1. monoclinic Na$_{2}$Li$_{2}$HfO$_{4}$ in C2/m, No. 12: PBEsol minimum optical phonon frequency ω$_{min}$ at the Γ point (imaginary modes negative) 135.5 cm^-1, average ε$_{∞}$ 3.248, long-wavelength index of refraction (isotropic average) 1.802
2. tetragonal Ag$_{2}$ZnSiTe$_{4}$ in I$\bar{4}$, No. 82: PET-OMat-S (machine-learned potential) minimum optical phonon frequency ω$_{min}$ at the Γ point (imaginary modes negative) 26.82 cm^-1
3. tetragonal Zr$_{4}$CdGa in I422, No. 97, uniaxial strain ∥ [110]: +1%: MACE-MPA-0 (machine-learned potential) minimum optical phonon frequency ω$_{min}$ at the Γ point (imaginary modes negative) 50.15 cm^-1
4. orthorhombic yttrium indium oxide, pressure: 4.5 GPa: r²SCAN minimum optical phonon frequency ω$_{min}$ at the Γ point (imaginary modes negative) 32.37 cm^-1, average ε$_{∞}$ 4.200, long-wavelength index of refraction (isotropic average) 2.049
5. orthorhombic SrPtO$_{3}$ in Imma, No. 74, (100)-plane biaxial strain: +2%, cell clamped out of plane: r²SCAN minimum optical phonon frequency ω$_{min}$ at the Γ point (imaginary modes negative) 94.26 cm^-1
6. RuCuP in F-43m: BLYP minimum optical phonon frequency ω$_{min}$ at the Γ point (imaginary modes negative) 189.4 cm^-1
7. trigonal Bi1 La1 O6 Zr1 in P312, #149: MACE-MPA-0 (machine-learned potential) minimum optical phonon frequency ω$_{min}$ at the Γ point (imaginary modes negative) 77.70 cm^-1
8. Mg2Ir3Sb in P-3m1: PBEsol minimum optical phonon frequency ω$_{min}$ at the Γ point (imaginary modes negative) 104.1 cm^-1, phonon-limited basal-plane resistivity at 300 K 26.01 μΩ cm, phonon-limited resistivity along the c axis at 300 K 18.74 μΩ cm, total EPC strength λ 0.332, average distance an electron travels between collisions at 300 K 19.43 nm